Zr4RhCd in P4/mmm was studied in r2SCAN, where its bulk modulus equals 114 GPa.
Co16Si15P in Fm-3m was studied in r2SCAN, where its bulk modulus equals 228 GPa.
PrScS3 in Pnma was studied in r2SCAN, where its bulk modulus equals 80 GPa.
Sc4Te4Se in I4/m was studied in r2SCAN, where its bulk modulus equals 55 GPa.
Within r2SCAN, germanium (Ge) is found to have a bulk modulus of 71 GPa. Experiment gives it a bulk modulus of 75 GPa (4-coordinated).
ScTi2O5 in Cc was studied in r²SCAN+U, where its bulk modulus equals 187 GPa.
Ni2InGe in P2_1/m was studied in r2SCAN, where its bulk modulus equals 124 GPa.
Within r2SCAN, SrAgP in P6_3/mmc is found to have a bulk modulus of 62 GPa.